Compound & Symmetry & Case & Theory & Result \\
\hline
tetragonal WO$_{3}$ & P4/ncc & Ta$_\text{W}$, substituted fraction x = 1/8 & PBEsol & cell parameter a 5.366 angstrom; unit-cell parameter c 7.813 angstrom; mean dopant–neighbour distance over the 6 closest atoms 1.974 angstrom \\
ordered Mg$_{0.5}$Zn$_{0.5}$O & P3m1 & - & PBEsol & V/N 11.9 Å³ per atom \\